Task: estimate the r2SCAN+rVV10 result for PuBr2Cl6 in C2/c.
Answer: μ_Pu 3.81 μ_B

Q: What does DFT (r2SCAN) give for Sc2ZnIn in Fm-3m, No. 225?
A: The ΔEf is -0.46 eV/atom.

Task: estimate the DFT (r2SCAN) result for Sr6NiAu2 in R-3.
Answer: average atomic basin volume of strontium from Bader analysis 33.8 Å3, average atomic basin volume of nickel from Bader analysis 56.8 Å3 and average atomic basin volume of gold from Bader analysis 51.4 Å3

Q: What does r2SCAN + SOC give for K2Ir(NH3)Cl5 in Pnma, No. 62?
A: The spin-orbit-induced spin splitting in the valence band is 0.00 meV, the valence-band spin-splitting constant is 0.00 eV Å, the conduction-band spin splitting Δc is 0.00 meV and the k-linear conduction-band spin-splitting coefficient is 0.00 eV Å.

Q: What does r2SCAN+rVV10 give for CsK2PtO2 in Pnnm, No. 58?
A: The hull distance is 2 meV/atom, the E_coh is 3.53 eV/atom, the mass density is 5.14 g/cc and the ΔEf with SOC is -1.120 eV/atom.

Q: What does r2SCAN+U shifted to the HSE06 gap give for Na2AgMnCl5 in Cmc21, No. 36?
A: The RI (long-wavelength limit) is 1.72, the electronic dielectric constant is 2.96, the optical constant n at 589 nm is 1.75, the optical anisotropy Δn in the long-wavelength limit is 0.031, the birefringence (λ = 589 nm) is 0.034 and the Abbe value is 39.

Task: estimate the DFT (r2SCAN) result for V12Ni in R-3m, No. 166.
Answer: total magnetic moment per atom 0.09 μB/atom

Task: estimate the DFT (r2SCAN) result for RuGe in Pm-3m, No. 221.
Answer: average atomic basin volume of ruthenium from Bader analysis 15.2 Å3 and average atomic basin volume of germanium from Bader analysis 12.1 Å3

Task: estimate the DFT (r2SCAN) result for MgTiPdPt in F-43m, No. 216.
Answer: reflectivity at 450 nm 47 %, reflectivity at 550 nm 40 %, reflectivity at 633 nm 50 % and reflectivity at 650 nm 50 %

Q: What does DFT (r2SCAN) give for Ag4Au3In in C2/m, No. 12?
A: The worst-axis resistivity scaling figure of merit ρ0 × λ is 12.6 ×10⁻¹⁶ Ω m².

Task: estimate the hybrid DFT (HSE06) result for ordered Mg1.5Zn0.5Sn in Ibam, No. 72.
Answer: calculated band gap 0.00 eV

Q: What does r2SCAN+rVV10 give for C5H12N2O3 in P2/c, No. 13?
A: The hull distance is 152 meV/atom, the E_coh is 4.27 eV/atom and the mass density is 1.39 g/cc.

Task: estimate the DFT (r2SCAN) result for Sc3TiAs4 in Cmmm, No. 65.
Answer: V/N 19.6 Å^3/atom

Q: What does r2SCAN+rVV10 give for Ga2SnSe4 in Cccm, No. 66?
A: The mass density is 5.37 g/cc.

Q: What does DFT (r2SCAN) give for La4PdGa12 in Im-3m, No. 229?
A: The principal EFG component Vzz at the La site is 6.43 ×10²¹ V/m², the electric field gradient asymmetry η at the lanthanum nucleus is 0.00, the abs(CQ) for La is 32.0 MHz, the maximum lanthanum nuclear quadrupole resonance (NQR) frequency is 6.86 MHz and the principal EFG component Vzz at the Pd site is 0.00 ×10²¹ V/m².

Task: estimate the r2SCAN+rVV10 result for In6GaBi4 in P-6m2, No. 187.
Answer: In 5s PDOS at EF (states/eV/In atom) 0.12, In 5p PDOS at EF (states/eV/In atom) 0.27, Ga 4s PDOS at EF (states/eV/Ga atom) 0.047, Ga 4p PDOS at EF (states/eV/Ga atom) 0.33, Bi 6s PDOS at EF (states/eV/Bi atom) 0.033 and Bi 6p PDOS at EF (states/eV/Bi atom) 0.45

Task: estimate the r2SCAN+rVV10 result for Rb3Mg2PaSe6 in C2/m, No. 12.
Answer: electron density-of-states effective mass 27 m₀, effective DOS Nc (T = 300 K) 3.4e+21 cm^-3, splitting between the lowest and second-lowest conduction bands 0.17 eV, effective hole mass 1.3 m₀, density of states effective mass of holes 2.5 m₀ and effective valence band density of states (300 K) 1e+20 cm^-3

Q: What does DFT (r2SCAN) give for Pd3AuIn in Cmcm?
A: The minimum Pd–In interatomic distance is 2.75 Å, the minimum Pd–Au interatomic distance is 2.77 Å and the shortest Pd–Pd bond length is 2.77 Å.

Q: What does DFT (r2SCAN) give for palladium triphosphide in Im-3, No. 204?
A: The principal EFG component Vzz at the P site is 4.43 ×10²¹ V/m² and the electric field gradient asymmetry η at the phosphorus nucleus is 0.54.

Task: estimate the DFT (r2SCAN) result for Cu3Zn2Ga in Cmmm, No. 65.
Answer: density of states at the Fermi energy 0.19 per eV per atom

Task: estimate the DFT (r2SCAN) result for Y4SiN3 in P63/mmc, No. 194.
Answer: reflectivity at 450 nm 30 %, reflectivity at 550 nm 35 %, reflectivity at 633 nm 44 % and reflectivity at 650 nm 46 %

Q: What does DFT (r2SCAN) give for La5Ni4 in C2/m, No. 12?
A: The ε1 at 633 nm is -7.0 and the imaginary relative permittivity (2nk) at 633 nm is 22.

Task: estimate the DFT (r2SCAN) result for TiPd4Zn3 in I4/mmm, No. 139 (remark: metallic, and in good metals electrons carry most of the heat).
Answer: B/G ratio 2.69, longitudinal sound velocity vL 5.02 km s⁻¹, transverse sound velocity 2.50 km s⁻¹, average sound velocity 2.81 km s⁻¹, Debye characteristic temperature 344 K and κ_min 0.95 W/mK

Q: What does DFT (r2SCAN) give for SrCo2P2N in I4/mmm, No. 139?
A: The abs(CQ) for N is 2.59 MHz and the maximum nitrogen nuclear quadrupole resonance (NQR) frequency is 1.94 MHz.

Q: What does r2SCAN+rVV10 give for C15H12AgF3N4O3S in P-1, No. 2?
A: The N 2p electron count per atom (filled states) is 3.9, the barycentre of the filled part of the N 2p band referenced to the valence band edge Ev is -5.07 eV, the H 1s electron count per atom (filled states) is 0.6, the barycentre of the filled part of the H 1s band referenced to the valence band edge Ev is -6.58 eV, the S 3p electron count per atom (filled states) is 1.4 and the barycentre of the filled part of the S 3p band referenced to the valence band edge Ev is -7.03 eV.

Q: What does DFT (r2SCAN) give for the 193Ir Mössbauer spectrum of CoIr3Ga4 in I4/mmm?
A: The mean IS (vs. metallic Ir) is -0.85 mm/s.

Q: What does DFT (r2SCAN) give for Ti13Bi3 in Amm2, No. 38?
A: The total magnetic moment per atom is 0.27 μB/atom.

Q: What does r2SCAN+rVV10 shifted to the HSE06 gap give for C18H15Cl3PSb in P-1?
A: The RI (long-wavelength limit) is 1.92, the electronic dielectric constant is 3.68, the optical constant n at 589 nm is 1.99, the optical anisotropy Δn in the long-wavelength limit is 0.078, the birefringence (λ = 589 nm) is 0.086 and the Abbe value is 16.

Task: estimate the r2SCAN+rVV10 result for C16H14Cr2O4Se in C2/c.
Answer: ΔEf -0.22 eV/atom

Task: estimate the r2SCAN+U result for dolomite-type MnSn(BO3)2.
Answer: G 73.0 GPa, Young's modulus E 189 GPa, Poisson ratio 0.29, mass density 4.77 g/cc, bulk modulus of elasticity 146 GPa and A^U 0.84
Experiment gives it a density of 4.73 g/cm³ (tusionite, dolomite type, measured specific gravity).

Q: What does DFT (r2SCAN) give for Mg4Au5In in P4/mmm, No. 123?
A: The density of states at the Fermi energy is 0.27 per eV per atom.

Q: What does DFT (r2SCAN) give for ThGaAl in P-6m2, No. 187?
A: The ΔEf is -0.65 eV/atom.